[PBEsol ΔSCF on r²SCAN geometries] bixbyite Y2O3, N_O–Ge_Y pair, charge -2, on the Y site with 6 O at 2.28 Å, atom: Y with 5 O at 2.18 to 2.38 Å and 1 N at 2.36 Å, 2.4 Å from the defect (remark: such values missed their lab check, which had only other elements): Y 3d XPS chemical shift vs. the equivalent site in the defect-free crystal = -0.90 eV, Y 3d core-level shift with respect to the site-averaged pristine bulk value = -0.93 eV